First-principles data

α-cristobalite SiO2(101) with 4.9 single silanols per nm², ordered monolayer of the aminosilane C10H12F5NSi (O-H* + R-SiMe2(NMe2) → O-SiMe2R* + HNMe2, R = pentafluorophenyl), 2.45 molecules per nm², 2 per cell
functional: rev-vdW-DF2
remark: this kind of calculation missed its lab check; such tilts were far too large
avg. tail tilt vs. surface normal: 44 degrees

Si(111):H (1 H per topmost Si), ordered monolayer of the alkene C14H12 (Si-H* + R-CH=CH2 → Si-CH2CH2R*, R = biphenyl-4-yl), Γ = 3.13 molecules nm⁻², 2/cell
functional: rev-vdW-DF2
remark: this kind of calculation missed its lab check; such tilts were far too large
avg. tail tilt vs. surface normal: 45 degrees

bare rutile SnO2(110), ordered monolayer of the thiol C4H10S (R-SH → RS* + H*, R = butyl, H* on a surface anion), Γ = 4.66 molecules nm⁻², 2/cell
functional: rev-vdW-DF2
remark: this kind of calculation missed its lab check; sensitive to the slab's thickness; such tilts were far too large; the slab's gap closes, so charge may pass between its sides
avg. tail tilt vs. surface normal: 20.5 degrees

bare monoclinic HfO2(-111), ordered monolayer of the amine C8H19N (R-NH2 → RNH2*, R = octyl), 4.58 molecules per nm², 2 per cell
functional: rev-vdW-DF2
remark: this kind of calculation missed its lab check; such tilts were far too large
avg. tail tilt vs. surface normal: 36.5 degrees

bare W(110), ordered monolayer of the sulfonic acid C8H18O3S (R-SO3H → RSO3* + ½ H2, R = octyl), 4.04 molecules per nm², 2 per cell
functional: rev-vdW-DF2
remark: this kind of calculation missed its lab check; such tilts were far too large
avg. tail tilt vs. surface normal: 43 degrees

adsorbate-free TiN(100), ordered monolayer of the amine C8H19N (R-NH2 → RNH2*, R = octyl), Γ = 3.2 molecules nm⁻², 2/cell
functional: rev-vdW-DF2
remark: this kind of calculation missed its lab check; such tilts were far too large
avg. tail tilt vs. surface normal: 56 degrees

adsorbate-free Cu<sub>2</sub>O(111), ordered monolayer of the carboxylic acid C7H6O2 (R-COOH → RCOO* + H*, R = phenyl, H* on a surface anion), Γ = 4.84 molecules nm⁻², 3/cell
functional: rev-vdW-DF2
remark: this kind of calculation missed its lab check; such tilts were far too large; a non-stoichiometric surface may be more stable; not every molecule is bonded to the surface; protons moved, so the layer isn't quite the equation's product; includes a rearrangement of the surface
avg. tail tilt vs. surface normal: 22.3 degrees

surface-hydroxylated alpha-Al<sub>2</sub>O<sub>3</sub>(0001) with bridged OH groups at an areal density of 15.3 nm⁻², ordered monolayer of the silanetriol C10H7F17O3Si (O-H* + R-Si(OH)3 → O-Si(OH)2R* + H2O, R = 1H,1H,2H,2H-perfluorodecyl), Γ = 3.41 molecules nm⁻², 2/cell
functional: rev-vdW-DF2
remark: this kind of calculation missed its lab check; such tilts were far too large; the silanes aren't cross-linked
avg. tail tilt vs. surface normal: 30 degrees

clean Cu(111) single-crystal surface, ordered monolayer of the alcohol C8H18O (R-OH → RO* + ½ H2, R = octyl), Γ = 5.21 molecules nm⁻², 2/cell
functional: rev-vdW-DF2
remark: this kind of calculation missed its lab check; such tilts were far too large
avg. tail tilt vs. surface normal: 25 degrees

clean Ag(111) single-crystal surface, ordered monolayer of the thiol C18H38S (R-SH → RS* + ½ H2, R = octadecyl), Γ = 5.56 molecules nm⁻², 2/cell
functional: rev-vdW-DF2
remark: this kind of calculation missed its lab check; without the metal adatoms that real thiolates bind; such tilts were far too large
avg. tail tilt vs. surface normal: 16.5 degrees

clean Mo(110) single-crystal surface, ordered monolayer of the amine C18H39N (R-NH2 → RNH2*, R = octadecyl), Γ = 4.09 molecules nm⁻², 2/cell
functional: rev-vdW-DF2
remark: this kind of calculation missed its lab check; such tilts were far too large
avg. tail tilt vs. surface normal: 45.5 degrees

bare Ta(110), ordered monolayer of the carboxylic acid C19H38O2 (R-COOH → RCOO* + ½ H2, R = octadecyl), 3.72 molecules per nm², 2 per cell
functional: rev-vdW-DF2
remark: this kind of calculation missed its lab check; such tilts were far too large; a carboxylate has bent over, and binds through its carbon too
avg. tail tilt vs. surface normal: 49.5 degrees

clean Ru(0001) single-crystal surface, ordered monolayer of the alcohol C8H18O (R-OH → RO* + ½ H2, R = octyl), Γ = 4.54 molecules nm⁻², 2/cell
functional: rev-vdW-DF2
remark: this kind of calculation missed its lab check; such tilts were far too large
avg. tail tilt vs. surface normal: 39 degrees

bare Co(0001), ordered monolayer of the amine C18H39N (R-NH2 → RNH2*, R = octadecyl), 5.44 molecules per nm², 2 per cell
functional: rev-vdW-DF2
remark: this kind of calculation missed its lab check; such tilts were far too large
avg. tail tilt vs. surface normal: 20.5 degrees

pristine anatase TiO<sub>2</sub>(101), ordered monolayer of the thiol C18H38S (R-SH → RS* + H*, R = octadecyl, H* on a surface anion), Γ = 3.45 molecules nm⁻², 2/cell
functional: rev-vdW-DF2
remark: this kind of calculation missed its lab check; such tilts were far too large; protons moved, so the layer isn't quite the equation's product
avg. tail tilt vs. surface normal: 53 degrees

bare GaN(10-10), ordered monolayer of the thiol C18H38S (R-SH → RS* + H*, R = octadecyl, H* on a surface anion), 2.43 molecules per nm², 2 per cell
functional: rev-vdW-DF2
remark: this kind of calculation missed its lab check; such tilts were far too large
avg. tail tilt vs. surface normal: 65 degrees

4H-SiC(0001), with one OH on each top Si atom, ordered monolayer of the silanetriol C18H40O3Si (O-H* + R-Si(OH)3 → O-Si(OH)2R* + H2O, R = octadecyl), Γ = 3.49 molecules nm⁻², 2/cell
functional: rev-vdW-DF2
remark: this kind of calculation missed its lab check; on the hexagonally stacked one of this polytype's two terraces; such tilts were far too large; the silanes aren't cross-linked; a proton has passed between the heads, so the equation gives their average form
avg. tail tilt vs. surface normal: 53 degrees

clean (-111) surface of monoclinic ZrO<sub>2</sub>, ordered monolayer of the sulfonic acid C8H18O3S (R-SO3H → RSO3* + H*, R = octyl, H* on a surface anion), Γ = 4.51 molecules nm⁻², 2/cell
functional: rev-vdW-DF2
remark: this kind of calculation missed its lab check; such tilts were far too large
avg. tail tilt vs. surface normal: 36.5 degrees

(2×1)-reconstructed Ge(100) surface with each dimer atom capped by a single H, ordered monolayer of the alkene C12H7F17 (Ge-H* + R-CH=CH2 → Ge-CH2CH2R*, R = 1H,1H,2H,2H-perfluorodecyl), Γ = 3.13 molecules nm⁻², 2/cell
functional: rev-vdW-DF2
remark: this kind of calculation missed its lab check; such tilts were far too large
avg. tail tilt vs. surface normal: 40.5 degrees

clean (001) surface of monoclinic WO<sub>3</sub>, ordered monolayer of the amine C6H7N (R-NH2 → RNH2*, R = phenyl), Γ = 3.69 molecules nm⁻², 2/cell
functional: rev-vdW-DF2
remark: this kind of calculation missed its lab check; such tilts were far too large
avg. tail tilt vs. surface normal: 39 degrees